Li migration by the interstitial mechanism in ZrSiO4 (I41/amd) (path: the lowest for long-range travel along one line, charge +1) was studied in HSE06 (remark: not checked against measurements), where its lowest principal value of the saddle's elastic dipole less the ground state's orientation average (positive if it expands the crystal) equals -2.1 eV, its middle principal value of the saddle's elastic dipole less the ground state's orientation average (positive if it expands the crystal) equals -1.1 eV and its highest principal value of the saddle's elastic dipole less the ground state's orientation average (positive if it expands the crystal) equals 1.4 eV.
The etch step CH3F(g) → CH3 (on 1 Mo) + F (on 1 Mo) (CH3F breaking its C-F bond) on clean β-Mo2N(001) surface (1.44 nm² surface cell) was studied in rev-vdW-DF2//r2SCAN+rVV10 (remark: not checked against measurements; its electronic state is in doubt; r2SCAN+rVV10's magnetism here may be an artefact; the surface is metastable, as it has a lower form), where its adsorption energy before reaction (negative if bound) equals -0.44 eV and its reaction energy (from the separated reactants to the product) equals -2.17 eV.
•Si(Si)_3 with added O near the interface between nitrided SiO2 and Si(001) (1.4 angstroms inside the silicon from interface 1) was studied in HSE06 (remark: one site in one model; a lower structure may be missing; the passivant also bonds to other atoms; the defect moves or rebonds away from this site; this method missed its lab check), where its transition level above valence band of Si (+1/0) equals 0.33 eV and its transition level above valence band of Si (0/-1) equals 0.57 eV.
Within r²SCAN, an O atom (bonded to 2 In and 2 Zn; 2.49 Å from the defect) at an O vacancy with one H 2.6 Å away (charge -1; as H on metal; the missing O was bonded to 2 In and 2 Zn; the metals nearest to the vacant site are Zn at 1.6 Å, In at 1.9 Å, In at 2.1 Å, Zn at 2.5 Å and Zn at 3.5 Å) in amorphous In-Ga-Zn oxide (In:Ga:Zn = 2:1:1) (remark: not checked against measurements; a learned potential made the glass; metals trap two of the electrons, and in HSE06 such forms are almost never as stable as charge +1; without the cell's charged background, about 0.2 eV higher per unit of positive charge; with the core hole its sign may differ) is found to have an initial-state O 1s binding-energy shift (relative to its element's mean in the defect-free film) of 0.53 eV and an initial-state O 1s binding-energy shift (relative to the same atom without the defect) of 0.25 eV.
Within r²SCAN, an O atom (bonded to 2 Ga and 1 Zn; 3.06 Å from the defect) at interstitial H (charge +1; as a hydroxyl; nearest metals Ga at 2.3 Å, Zn at 2.6 Å, Zn at 2.6 Å, Ga at 3.0 Å and Zn at 3.3 Å) in amorphous GaZnO_x (Ga/Zn = 2/1) (remark: such values missed their lab check; a learned potential made the glass) is found to have a quadrupole coupling C_Q of ¹⁷O of 4.82 MHz and a field-gradient asymmetry η of 0.83.
Within r2SCAN+rVV10, CO2 on the bare Y2O3(111) surface, bixbyite structure (coverage 0.52 × 10¹⁴ cm⁻², molecular state) is found to have a shortest bond from adsorbate C to surface Y of 2.66 Å, a shortest bond from adsorbate O to surface Y of 2.36 Å, a shortest bond from adsorbate C to surface O of 1.37 Å and a largest change in C-O bond length on adsorption of 0.101 Å.
interstitial Al inside the layer in free-standing monolayer 2H-MoSe2 was studied in rev-vdW-DF2 (remark: the same atoms are lower as another defect; not checked against measurements), where its formation energy when neutral (from fcc Al) equals 3.77 eV.
An O vacancy (charge +2; 2.7 Å into the amorphous Al2O3 from the interface at the Ga face (0001) of Al0.25Ga0.75N; nearest its centre are O at 1.5 Å, Al at 1.7 Å and Al at 1.9 Å) in a stack of Al2O3 on Al0.25Ga0.75N(0001) was studied in PBEsol on HSE06 geometries (remark: atoms' shifts narrowly missed their lab check; one small model of the interface; the glass has partly ordered), where its initial-state O 1s binding-energy shift caused by the defect (one atom 1.5 Å from the defect's centre) equals 2.50 eV, its initial-state Al 2p binding-energy shift caused by the defect (one atom 1.7 Å from the defect's centre) equals 1.37 eV, its initial-state Al 2p binding-energy shift caused by the defect (one atom 1.9 Å from the defect's centre) equals 0.91 eV, its initial-state O 1s binding-energy shift caused by the defect (one atom 1.9 Å from the defect's centre) equals 1.87 eV, its initial-state Al 2p binding-energy shift caused by the defect (one atom 2.1 Å from the defect's centre) equals 1.16 eV and its initial-state O 1s binding-energy shift caused by the defect (one atom 2.1 Å from the defect's centre) equals 0.97 eV.
fluorine-assisted abstraction N2H4* + F* → NH2NH* + HF* on Ru(0001) precovered with 11.8 F per nm² (surface cell area 1.02 nm²) was studied in optB88-vdW//rev-vdW-DF2 (remark: the same calculation in rev-vdW-DF2 missed its lab check on clean surfaces' barriers), where its activation barrier from the separately adsorbed reactants equals 1.08 eV.
Within rev-vdW-DF2, WOCl4 adsorbed on a bare CoSi2(111) slab with a Si-Co-Si surface trilayer (coverage 0.91 per nm², reacted: split into WOCl2 (on Co and Si), Cl (on Si) and Cl (on Co and Si), 2 W-Cl bonds opened) (remark: not checked against measurements; other products may be lower) is found to have a reactive adsorption energy from the gas (negative if exothermic) of -3.28 eV.
Within ωB97M-V/C-PCM//B3LYP-D4, H3PO4-induced splitting of Ge(OH)3-OGe(OH)3 (GeO2 model cluster) at its Ge–O bond under aqueous conditions (1 extra explicit H2O, etchant concentration 1 mol/L, stepwise via adduct) (remark: this method missed its lab check) is found to have a Gibbs energy barrier at 25 °C (largest rise from the reactants or any minimum reached first) of 34.3 kJ/mol and a log10 of the Eyring rate per bond in s⁻¹ (25 °C, 1 mol/L of etchant) of 6.8.
Within RPBE on rescaled r2SCAN geometries, a suspended (110)-oriented film, 2.97 nm in thickness, of AuAl2 (Fm-3m) (14-layer slab) (remark: not checked against measurements) is found to have an excess energy over the bulk crystal (0 K) of 0.080 eV/atom and an excess energy per nominal surface area (0 K) of 1.03 J/m².